First-principles data

| Formula | System | Method | Remark | Average Born effective charge of Ba [e] | Average Born effective charge of Hf [e] | Average Born effective charge of O [e] |
|---|---|---|---|---|---|---|
| Ba-substituted m-phase HfO2 (P21/c) with a Ba cation fraction of 6.25% and a compensating O-vacancy fraction of 3.12% | clamped to the polar phase's (111) plane at 0% biaxial strain, in its own lowest orientation, one quasi-random Hf30Ba2O62 cell | r²SCAN+rVV10 | the monoclinic phase is strongly distorted | 2.83 | 5.13 | -2.57 |